Computed values

La2Ti2O5Se2 [#139], with the lattice vectors of La2Hf2O5Se2
functional: B3PW91
calculated lowest direct bandgap: 1.733 eV
median photon energy of the optical transitions: 6.520 eV

BaPdP [#194]
functional: r2SCAN
calculated bandgap energy: 0.00 eV

Mg2PbO4 [#12]
functional: MACE-MPA-0+D3(BJ) (machine-learned potential)
remark: without LO-TO splitting
top zone-centre optical mode: 601 cm^-1

MgAl2Se4 [Aem2]
functional: r2SCAN0
calculated bandgap energy: 4.20 eV

Li4CuBr5 [R3m], -1% uniaxial strain along [11-20]
functional: PBEsol
hole eff. mass (directional harmonic avg.): 1.081 m_e
ΔE vs. the undeformed cell: 0.193 meV per atom
uniaxial tensile stress (negative in compression): -0.231 GPa

NbNi3 [#59], -2% strain applied along the [100] axis
functional: HSE06
calculated bandgap energy: 0.00 eV

CaCuO2 [#11], under an applied pressure of 6 GPa
functional: PBEsol+U
average DOS within approximately ±0.2 eV of the Fermi level: 0.236 states/eV per atom

CaGd3Cd12 [#187]
functional: PET-OMat-S (machine-learned potential)
wavenumber of the lowest-lying optical phonon at the Brillouin zone centre (negative if imaginary): 37.54 cm^-1

MnCo2In3 [#123]
functional: HSEsol
calculated bandgap energy: 0.00 eV

CoPt4Cu3 [#156]
functional: PET-OMat-S (machine-learned potential)
wavenumber of the lowest-lying optical phonon at the Brillouin zone centre (negative if imaginary): 29.83 cm^-1

MnPd2Al4 [#166], FM ordering
functional: HISS
average DOS within approximately ±0.4 eV of the Fermi level: 0.195 states/eV per atom
DOS spin polarization near E_F: 26.51 %
largest local spin magnetic moment μ_spin: 4.069 μ_B

In2Ga2P3As [#6], +1.5% (001) biaxial strain
functional: PBEsol
atomic volume: 23.9 Å³ per atom